Computed values

## Sn2GeSi3N8 (Pm)
mBJ results
electron effective mass: 0.40 mₑ

## LaScTa2O8 (Cm)
PBE results
remark: doubtful
electron effective mass: 1.64 mₑ

## MgLaScO4 (I4mm)
PBE results
electron effective mass: 0.68 mₑ

## AlCl3 (aluminum chloride) (R-3)
r2SCAN+rVV10 results
electron effective mass: 1.28 mₑ

## ilmenite-type magnesium metagermanate
LDA results
electron effective mass: 0.35 mₑ

## BaPbZr2O6 (Pmm2)
PBEsol results
electron effective mass: 0.68 mₑ

## BaSrHfSnO6 (F-43m)
PBEsol results
electron effective mass: 0.35 mₑ

## Mg2CdZnSe4 (R-3m)
PBEsol results
electron effective mass: 0.22 mₑ

## Mo2STe3 (P3m1), -1% biaxial strain in the (0001) plane
rev-vdW-DF2 results
remark: doubtful
electron effective mass: 0.52 mₑ

## MgZnSSe (P3m1), (0001) biaxial strain, ε = +2.4%
GLLB-SC results
electron effective mass: 0.18 mₑ

## SrFe2HfO6 (R3)
PBE results
remark: doubtful
electron effective mass: 8.38 mₑ

## Sn3GeO8 (Pmmm), +0.75% [001]/[010] shear strain
mBJ results
electron effective mass: 0.24 mₑ